| formula | case | method | remark | quadrupole coupling C_Q of ¹⁷O [MHz] |
|---|---|---|---|---|
| InGaZnO₄ quenched into the amorphous state at 270 K ps⁻¹ | O atom (bonded to 1 In and 3 Zn; 2.96 Å from the defect) at an O vacancy (charge 0; the missing O was bonded to 1 In, 1 Ga and 2 Zn; nearest metals Zn at 1.8 Å, Ga at 1.9 Å, In at 2.0 Å, Zn at 2.5 Å and Zn at 3.7 Å) | LAK on r²SCAN geometries | such values missed their lab check; a learned potential made the glass; the sign means little, as η is near 1 | -1.15 |